According to DFT-r2SCAN, Cr3Si-type trimolybdenum silicide has a ratio of the second-greatest to the greatest of the three principal plasma energies of 1, a share of sunlight that a flat surface absorbs of 37 %, a transmittance of daylight through a film 10 nm thick of 13 %, a plasmonic quality −ε1/ε2 at 633 nm of 0.00, a reflectance at 633 nm of 59 % and a contrast of the reflectance between polarisations at 633 nm of 0 points.

At the r²SCAN+rVV10 level, Ti4CN (space group P21/c) shows a ratio of the second-greatest to the greatest of the three principal plasma energies of 0.94, a share of sunlight that a flat surface absorbs of 50 %, a transmittance of daylight through a film 10 nm thick of 28 %, a plasmonic quality −ε1/ε2 at 1064 nm of 0.00, a reflectance at 1064 nm of 54 % and a contrast of the reflectance between polarisations at 1064 nm of 5 points.

According to r²SCAN+rVV10, ordered In₀.₅Ga₀.₅Bi (space group I4̄2d, No. 122) (remark: only rough, in a semimetal) has a ratio of the second-greatest to the greatest of the three principal plasma energies of 1.

At the r²SCAN+rVV10 level, NdFe₂Al (space group Pmma, No. 51) shows a ratio of the second-greatest to the greatest of the three principal plasma energies of 0.98, a share of sunlight that a flat surface absorbs of 42 %, a transmittance of daylight through a film 10 nm thick of 24 %, a plasmonic quality −ε1/ε2 at 1550 nm of 0.15, a reflectance at 1550 nm of 70 % and a contrast of the reflectance between polarisations at 1550 nm of 7 points.

According to DFT-r2SCAN, Pt₅Te₄ (space group P2₁/c, No. 14) has a ratio of the second-greatest to the greatest of the three principal plasma energies of 0.98, a share of sunlight that a flat surface absorbs of 41 %, a transmittance of daylight through a film 10 nm thick of 25 %, a plasmonic quality −ε1/ε2 at 633 nm of 0.17, a reflectance at 633 nm of 58 % and a contrast of the reflectance between polarisations at 633 nm of 5 points.

At the DFT-r2SCAN level, Nd6Zn5 (space group Immm) shows a ratio of the second-greatest to the greatest of the three principal plasma energies of 0.98, a share of sunlight that a flat surface absorbs of 42 %, a transmittance of daylight through a film 10 nm thick of 24 %, a plasmonic quality −ε1/ε2 at 633 nm of 0.01, a reflectance at 633 nm of 55 % and a contrast of the reflectance between polarisations at 633 nm of 1 points.

At the r²SCAN+rVV10 level, La₃Te₂S (space group P3̄m1, No. 164) shows a ratio of the second-greatest to the greatest of the three principal plasma energies of 0.89, a share of sunlight that a flat surface absorbs of 51 %, a transmittance of daylight through a film 10 nm thick of 73 %, a plasmonic quality −ε1/ε2 at 633 nm of 0.05, a reflectance at 633 nm of 27 % and a contrast of the reflectance between polarisations at 633 nm of 7 points.

At the DFT-r2SCAN level, TiNb₃N₄ (space group Pm3̄m, No. 221) shows a ratio of the second-greatest to the greatest of the three principal plasma energies of 1, a share of sunlight that a flat surface absorbs of 11 %, a transmittance of daylight through a film 10 nm thick of 42 %, a plasmonic quality −ε1/ε2 at 633 nm of 3.90, a reflectance at 633 nm of 90 % and a contrast of the reflectance between polarisations at 633 nm of 0 points.